Calculated properties

Formula  Case  Theory  Remark  Result
interstitial O near the Si(001)/HfO2 interface  0.6 Å into the Si from interface 2, the lower (001) face of Si against HfO2, bonded to 2 Si at charge 0, bonded to 1 Hf + 1 Si at charge -2  DFT-HSE06  one site in one model; shallow levels aren't counted  stable charge across the gap of Si 0.00 e
OH-terminated α-Al2O3(0001) with a bridging-OH coverage of 15.3 per nm²  reaction O-AlEt2* + H2O2 → O-AlEt(OEt)* + H2O (oxidant's insertion; following O-H* + AlEt3 → O-AlEt2* + C2H6; the grafted Al is bonded to one O and one OH of the surface), in-plane supercell area 1.37 nm²  rev-vdW-DF2//r2SCAN+rVV10  not checked against measurements  adsorption energy before reaction (negative if bound) -0.82 eV; reaction energy (from the separated reactants to the separated products) -4.32 eV; reaction energy (from the separated reactants to the adsorbed products, before desorption) -4.78 eV; desorption energy of the gaseous product 0.46 eV
aqueous cleavage of the B-O bond of [BF3-OH]⁻ by HF with H3O⁺  3 more waters included explicitly, 1 mol dm⁻³ etchant with its components already associated, proceeds directly with no adduct  DLPNO-CCSD(T)/CBS//B3LYP-D4 plus ωB97M-V/SMD solvation  this method missed its lab check  Gibbs energy barrier at 25 °C (largest rise from the reactants or any minimum reached first) 77.7 kJ/mol; log10 of the Eyring rate per bond in s⁻¹ (25 °C, 1 mol/L of preassociated etchant) -0.8
4H-SiC  antisite Si on the C sublattice complexed with an interstitial O atom (Si(C)–O(i)), quasi-cubic C site, spin moment 1 μB in charge state +1 and 0 μB in charge state 0  DFT-r2SCAN  one charge is never the lowest (negative U); such values missed their lab check  emission width at 0 K (electron capture at charge +1) 0.45 eV